Computed values

RuMnNbTi (P4mm, no. 99) by DFT-PBEsol → volume 14 Å^3/atom